Compound & Space group & System & Method & Remark & Highest-frequency Γ mode without LO–TO splitting [cm-1] \\
\hline
tetragonal Ti2Ta2Ru5Ni & P4mm & - & PET-OMat-S (machine-learned potential) & without LO-TO splitting & 276 \\
orthorhombic Y2Fe5Ni5 & Amm2 & - & MACE-MPA-0 (machine-learned potential) & without LO-TO splitting & 288 \\
YAlO3 & R-3c & +2.25% biaxial strain in the (0001) plane & SevenNet-0+D3(BJ) (machine-learned potential) & without LO-TO splitting & 721 \\
Zn2SeTe & P3m1 & +0.75% biaxial strain in the (11-20) plane & DFT (LDA) & without LO-TO splitting & 218 \\
cubic AgCuCoSn & F-43m & - & PET-OMat-S (machine-learned potential) & without LO-TO splitting & 174 \\
tetragonal In2PSb & P-4m2 & - & DFT (PBE) & without LO-TO splitting & 261 \\
HfSSe & P3m1 & +1% biaxial strain in the (0001) plane & PBE+D3(BJ) & without LO-TO splitting & 298 \\
rhombohedral GaAlN2 & R-3m & at a pressure of 3 GPa & DFT (PBEsol) & without LO-TO splitting & 694 \\